{"compound": "monoclinic yttrium scandium nitride (Y2Sc5N7)", "space_group": "C2/m, No. 12", "method": "HSE06 hybrid DFT", "calculated direct band gap [eV]": 1.580}
{"compound": "Mg3TaPd4", "space_group": "P4/mmm", "method": "DFT (PBEsol)", "elastic constant C33 [GPa]": 156.6, "elastic constant C44 [GPa]": 82.09, "Poisson's ratio from the Hill-averaged bulk and shear moduli": 0.299, "polycrystalline longitudinal elastic wave velocity v_l [km/s]": 4.739, "polycrystalline transverse sound velocity [km/s]": 2.537, "elastic-constant Debye temperature T_D [K]": 338.1}